DFT results

- Co(CH3N(CH3)CH2CHN(CH3)CH3) adspecies on the Si-terminated (111) surface of CoSi2: optB88-vdW//rev-vdW-DF2 (remark: the same calculation in rev-vdW-DF2 missed its lab check) formation energy referenced to solid Co and gas-phase CH4, NH3 and H2 3.96 eV
- wurtzite GaN with Zn on 6.25% of the cation sites and compensating vacancies on 2.08% of the N sites, stress-free, one quasi-random Ga45Zn3N47 cell: r2SCAN+rVV10 volume per cation site 22.85 Å3, c-to-a ratio 1.627, average internal parameter u 0.3761
- bare W(110), reaction RuCp2 → C10H9Ru* + H* (by C-H scission; RuCp2 = bis(cyclopentadienyl)ruthenium), 1.13 nm² cell: r2SCAN+rVV10 (remark: crowded by its periodic images) Bader partial charge on the reacting W atom in the transition-state structure 0.26 e, Bader partial charge on the reacting C atom in the transition-state structure -0.39 e, Bader partial charge on the reacting H atom in the transition-state structure -0.15 e
- zincblende SiGe (F-43m), native Si interstitial, an ordered alloy, charge +1, spin 1/2, about C1 symmetry, nucleus: Ge with 3 Si at 2.37 to 2.44 Å and 1 Ge at 2.49 Å, 3.5 Å from the atom with the most spin: HSE (remark: this charge is never the stable one; sensitive to the k-mesh; the isotropic part lacks core polarization) smallest-magnitude principal value of the ⁷³Ge hyperfine tensor -14.3 MHz, intermediate-magnitude principal value of the ⁷³Ge hyperfine tensor -14.6 MHz, largest-magnitude principal value of the ⁷³Ge hyperfine tensor -33.6 MHz
- electron-induced dipolar dissociation of gaseous CHI3 into H⁻ and CI3⁺: ωB97M-V//ωB97X-D3(BJ) (remark: not checked against measurements) Eth (thermochemical, 0 K) 10.67 eV
- amorphous Si3N4 with surface densities of 4.3 NH2 and 4.3 NH per nm², reaction EtOH → OEt* + H* (by O-H scission, opening one of the surface's Si-N bonds; EtOH = ethanol), 1.16 nm² supercell, gas pressure 10 Pa: transition-state theory on r2SCAN+rVV10 (remark: this method missed its lab check on sticking probabilities; its edge-sharing tetrahedra may be unusually reactive; one patch of a glass that a learned potential made; the product can fall back, so it assumes a further step that takes 1 s; the slab has a lower form) log10(r_net / s⁻¹) per site at 150 °C, competing reactions neglected -5.8, log10(r_net / s⁻¹) per site at 250 °C, competing reactions neglected -4.8, log10(r_net / s⁻¹) per site at 350 °C, competing reactions neglected -4.9, log10(r_net / s⁻¹) per site at 450 °C, competing reactions neglected -6.0
- RuCp2 adsorbed on bare rutile SnO2(110), molecularly adsorbed at 0.78 per nm²: r2SCAN+rVV10 minimum C-Sn distance between adsorbate C and surface Sn 2.61 Å, maximum change in C–C bond length upon adsorption 0.026 Å, largest change in Ru–C bond distance upon adsorption -0.023 Å
- three-Ga-backed N dangling-bond trap near Si$_3$N$_4$ on polar-face Al$_{0.25}$Ga$_{0.75}$N, depth 1.0 Å in the Al$_{0.25}$Ga$_{0.75}$N, N-polar (000-1) face against Si$_3$N$_4$, interface 2: HSE (remark: one site in one model; shallow levels aren't counted) most stable defect charge state with the Fermi energy at the valence-band maximum of Al0.25Ga0.75N 0.00 e, thermodynamically stable charge state at EF = E_CBM in Al0.25Ga0.75N -1 e
- cyclo[CH(O)CHCHCHCH]_ads → Cp_ads + O_ads on the (0001) facet of Co: harmonic transition-state theory on RPBE//rev-vdW-DF2 log10 kf(200 °C) in s⁻¹ 9.0, log10 kf(300 °C) in s⁻¹ 9.8, log10 kf(400 °C) in s⁻¹ 10.3, log10 kb (s⁻¹ per site, unit coverages) at 300 °C -0.9
- gas-phase reaction Zr(NMe2)3(OEt) → Zr(NMe2)3(OH) + C2H4: r2SCAN-D4//PBE0-D3(BJ) (remark: not checked against measurements) molar enthalpy of reaction, Δ_rH_m, at 298 K 70.1 kJ mol⁻¹
- interstitial Cl in amorphous Ga-Zn oxide (Ga:Zn = 1:5), at a site where it rests at charge -1 as a chloride ion, with Cl bonded to Zn at 2.25 Å, Zn at 2.62 Å, Fermi level at the conduction band minimum, against ½Cl2: HSE06 (relaxed in HSE06) (remark: a learned potential made the glass; not checked against measurements; one site in one model) ΔEf (charge -1) -1.52 eV
- wurtzite Al0.75Sc0.25N with La on 16.7% of the cation sites, (0001) film at +2% biaxial strain, one quasi-random Al28Sc12La8N48 cell, uniform polarization reversal through the layered hexagonal structure: r²SCAN (remark: the same calculation in r2SCAN+rVV10 missed its lab check; real films switch at far lower fields) intrinsic Ec from the steepest slope of the path (forward) 21.4 MV/cm, homogeneous-switching coercive field from the path's steepest slope, backward 22.8 MV/cm
- Al (Fm-3m), free-standing 0.66 nm diameter [110] nanowire, 6 atoms per repeat: r²SCAN proportion of bulk bonds up to 3.38 Å long missing from the unrelaxed as-cut structure 39 %, fraction of atoms with CN < CN_bulk in the ideal bulk-truncated structure 100 %
- Cl-substituted, OH-terminated amorphous Al2O3 (rearranged, 5.4 OH nm⁻² replaced), removal of one surface atom as AlCl3(g), 1.11 nm^2 surface supercell: rev-vdW-DF2//r2SCAN+rVV10 (remark: not checked against measurements; a rebuilt layer, which a real surface needn't reach; an upper bound; one patch of a glass that a learned potential made) ΔE_removal at the most favorable site found, with any ligands drawn from the surface 4.66 eV
- the reaction AlClF2* → AlF2* + Cl* on Al/Co-terminated CoAl(110): harmonic transition-state theory on optB88-vdW//rev-vdW-DF2 (remark: the same calculation in rev-vdW-DF2 missed its lab check on barriers) log10 kf(200 °C) in s⁻¹ 11.7, log10 kf(300 °C) in s⁻¹ 11.9, log10 kf(400 °C) in s⁻¹ 12.0, log10 kb (s⁻¹ per site, unit coverages) at 300 °C 10.2, reactive sticking coefficient at 300 °C (log10) 0.0
- single Ru impurity atom in fluorosilicate glass (FSG) (SiOF) with 7% F, charge state 0, averaged over the lowest-energy site in each cell: PBEsol on r2SCAN geometries (remark: not checked against measurements; the glass is a bond-switching model) solution energy relative to bulk Ru 5.77 eV, solution energy referenced to the isolated Ru atom -2.00 eV